Calculated properties

B-doped InGaZnO4 (R3m, 11.1% of Zn sites substituted, 1.4×10²¹ cm⁻³), Ga and Zn ordered into separate layers, periodic C1h impurity centers in the neutral charge state, lattice vectors from r2SCAN before doping, SOC off by TASK on r2SCAN geometries (remark: not checked against measurements; another form is close in energy, and other methods may prefer it) → number of conduction electrons per impurity atom 1
AlP (F-43m) with Te on 1.56% of the P sites (3.8×10²⁰ cm⁻³), periodic array of neutral dopants, at the undoped r2SCAN lattice, no spin-orbit coupling by DFT-r2SCAN (remark: not checked against measurements) → number of conduction electrons per impurity atom 1
BP (F-43m) at 3.12% Te occupancy of the P site (1.3×10²¹ Te atoms per cm³), neutral dopants in a periodic supercell, undoped r2SCAN lattice parameters, without SOC by HSE06 on r2SCAN geometries (remark: not checked against measurements) → number of conduction electrons per impurity atom 1, calculated Eg (undoped host) 1.961 eV
InAlP2 in the P-4m2 structure with 6.25% substitution of In by Si (6.8×10²⁰ cm⁻³), non-SOC calculation, ordered alloy host at its undoped r2SCAN lattice constants, periodic neutral impurity array by HSE06 on r2SCAN geometries (remark: not checked against measurements) → number of conduction electrons per impurity atom 1, calculated Eg (undoped host) 2.267 eV
α-Ga2O3:Ce (R-3c) with Ce_Ga on 6.25% of Ga sites, 2.6×10²¹ cm⁻³, neutral dopants in a periodic supercell, undoped r2SCAN lattice parameters, without SOC by LAK on r2SCAN geometries (remark: not checked against measurements; one dopant per cell can't show mixed charge states; dopant states pin the Fermi level, so the carrier count is an estimate) → number of conduction electrons per impurity atom 0.02
P6₃mc phase of InN with 1.39% of its indium atoms replaced by tin (4.5×10²⁰ cm⁻³), neutral dopants in a periodic supercell, undoped r2SCAN lattice parameters, without SOC by LAK on r2SCAN geometries (remark: not checked against measurements) → number of conduction electrons per impurity atom 1
ZnSe (F-43m) with Br on 3.12% of the Se sites (6.9×10²⁰ cm⁻³), periodic array of neutral dopants, at the undoped r2SCAN lattice, no spin-orbit coupling by LAK on r2SCAN geometries (remark: not checked against measurements) → number of conduction electrons per impurity atom 1
substitutionally In-doped MgZnO2 (Pmc21, 6.25% of Mg sites, 1.3×10²¹ cm⁻³), non-SOC calculation, ordered alloy host at its undoped r2SCAN lattice constants, periodic neutral impurity array by DFT-r2SCAN (remark: not checked against measurements) → number of conduction electrons per impurity atom 1
P6₃mc phase of GaN with 1.39% of its gallium atoms replaced by zirconium (6.1×10²⁰ cm⁻³), neutral dopants in a periodic supercell, undoped r2SCAN lattice parameters, without SOC by TASK on r2SCAN geometries (remark: not checked against measurements) → number of conduction electrons per impurity atom 1